First-principles data

DFT-PBEsol gives cubic MgHfPtZn in F-43m (+1.5% biaxial strain in the (001) plane, other dimensions held) (remark: without LO-TO splitting) a top zone-centre optical mode of 262 cm-1.